Computed values

Formula & Space group & Theory & Lowest optical-branch frequency at the BZ center (negative for an imaginary mode) [cm^-1] \\
\hline
orthorhombic Al$_{2}$AsIn$_{2}$N$_{2}$P & Pmm2, No. 25 & LDA & 87.13 \\